Simulation summary

compound & space group & system & theory & result \\
\hline
La7TmNb24O72 & Cm & - & r2SCAN meta-GGA & density 5.16 g/cc; energy above the convex hull of competing phases 34 meV per atom \\
rhombohedral AlScCO & No. 166 & - & r²SCAN+rVV10 & density 3.60 g/cc; energy above the convex hull of competing phases 14 meV per atom; cohesive energy (E$_{coh}$) 6.57 eV atom⁻¹ \\
monoclinic Pt$_4$La$_5$ & No. 12 & - & r2SCAN meta-GGA & density 9.01 g/cc; energy above the convex hull of competing phases 25 meV per atom; cohesive energy (E$_{coh}$) 5.84 eV atom⁻¹; total DOS at the Fermi energy 0.70 per eV per atom \\
monoclinic SmRb$_3$F$_6$ & No. 14 & - & r²SCAN+rVV10 & density 4.12 g/cc; energy above the convex hull of competing phases 45 meV per atom \\
Nb3S5 & P1 & - & r2SCAN meta-GGA & density 4.95 g/cc; energy above the convex hull of competing phases -15 meV per atom; cohesive energy (E$_{coh}$) 5.57 eV atom⁻¹; total DOS at the Fermi energy 0.09 per eV per atom \\
triclinic TiCa$_4$N$_4$ & No. 2 & - & r2SCAN meta-GGA & density 3.11 g/cc; energy above the convex hull of competing phases -51 meV per atom; cohesive energy (E$_{coh}$) 4.93 eV atom⁻¹ \\
orthorhombic Sc$_5$As$_2$Se$_2$ & No. 64 & - & r2SCAN meta-GGA & density 5.00 g/cc; energy above the convex hull of competing phases 132 meV per atom; cohesive energy (E$_{coh}$) 4.88 eV atom⁻¹; total DOS at the Fermi energy 0.59 per eV per atom \\
orthorhombic SnPd$_3$La$_4$ & No. 25 & - & BEEF-vdW & density 7.31 g/cc; energy above the convex hull of competing phases 45 meV per atom; total DOS at the Fermi energy 0.86 per eV per atom \\
GaCrO3 & C2/c & - & r²SCAN+U & density 5.35 g/cc; energy above the convex hull of competing phases 1 meV per atom \\
tetragonal TaZrN & No. 129 & - & r2SCAN meta-GGA & density 10.96 g/cc; energy above the convex hull of competing phases 33 meV per atom; cohesive energy (E$_{coh}$) 7.39 eV atom⁻¹; total DOS at the Fermi energy 0.47 per eV per atom \\
monoclinic PbNb$_{15}$N$_{20}$ & Cm, No. 8 & - & r2SCAN meta-GGA & density 7.42 g/cc; energy above the convex hull of competing phases 151 meV per atom; cohesive energy (E$_{coh}$) 6.45 eV atom⁻¹; total DOS at the Fermi energy 0.19 per eV per atom \\
monoclinic Rb$_5$O$_2$ & No. 15 & - & r²SCAN+rVV10 & density 2.72 g/cc; energy above the convex hull of competing phases 58 meV per atom; cohesive energy (E$_{coh}$) 2.32 eV atom⁻¹; total DOS at the Fermi energy 0.17 per eV per atom \\
cubic Tb$_4$PbTe$_3$ & No. 221 & - & r²SCAN+rVV10 & density 8.67 g/cc; energy above the convex hull of competing phases 5 meV per atom; total DOS at the Fermi energy 0.34 per eV per atom \\
triclinic Al$_{11}$Mn$_4$ & No. 2 & ISPIN = 1 & r2SCAN meta-GGA & density 4.19 g/cc; cohesive energy (E$_{coh}$) 3.66 eV atom⁻¹; total DOS at the Fermi energy 0.427 per eV per atom \\
orthorhombic Ta$_3$SiTe$_6$ & No. 62 & - & r²SCAN+rVV10 & density 8.52 g/cc; energy above the convex hull of competing phases -1 meV per atom; cohesive energy (E$_{coh}$) 4.93 eV atom⁻¹; total DOS at the Fermi energy 0.37 per eV per atom \\
orthorhombic ordered MgTe$_{0.75}$S$_{0.25}$ & No. 25 & - & r²SCAN+rVV10 & density 3.51 g/cc; energy above the convex hull of competing phases 44 meV per atom; cohesive energy (E$_{coh}$) 3.37 eV atom⁻¹ \\
orthorhombic Zn$_3$Au$_4$Ca$_2$ & No. 63 & - & r2SCAN meta-GGA & density 10.48 g/cc; energy above the convex hull of competing phases 49 meV per atom; cohesive energy (E$_{coh}$) 3.00 eV atom⁻¹; total DOS at the Fermi energy 0.37 per eV per atom \\
orthorhombic AlTa & No. 65 & - & r2SCAN meta-GGA & density 10.43 g/cc; energy above the convex hull of competing phases 51 meV per atom; cohesive energy (E$_{coh}$) 6.05 eV atom⁻¹; total DOS at the Fermi energy 0.33 per eV per atom \\
monoclinic Al$_4$Fe$_3$Re$_2$ & No. 12 & - & r2SCAN meta-GGA & density 8.95 g/cc; energy above the convex hull of competing phases 129 meV per atom; cohesive energy (E$_{coh}$) 4.96 eV atom⁻¹; total DOS at the Fermi energy 0.35 per eV per atom \\
cubic GaTaCo$_2$ & No. 225 & - & r2SCAN meta-GGA & density 11.85 g/cc; energy above the convex hull of competing phases -111 meV per atom; cohesive energy (E$_{coh}$) 5.43 eV atom⁻¹; total DOS at the Fermi energy 0.18 per eV per atom \\
monoclinic V$_2$O$_{11}$S$_2$ & No. 15 & - & r2SCAN meta-GGA & density 3.04 g/cc; energy above the convex hull of competing phases 6 meV per atom; cohesive energy (E$_{coh}$) 4.95 eV atom⁻¹ \\
orthorhombic BeTlAsO$_4$ & No. 33 & - & r2SCAN meta-GGA & density 5.85 g/cc; energy above the convex hull of competing phases -61 meV per atom; cohesive energy (E$_{coh}$) 4.68 eV atom⁻¹ \\
Nb2AuAl3 & P63/mmc & - & r2SCAN meta-GGA & density 8.03 g/cc; energy above the convex hull of competing phases -84 meV per atom; cohesive energy (E$_{coh}$) 5.03 eV atom⁻¹; total DOS at the Fermi energy 0.28 per eV per atom \\
orthorhombic CoGd$_3$Ge$_2$ & No. 62 & - & r2SCAN meta-GGA & density 8.16 g/cc; energy above the convex hull of competing phases 9 meV per atom; cohesive energy (E$_{coh}$) 4.83 eV atom⁻¹; total DOS at the Fermi energy 0.40 per eV per atom \\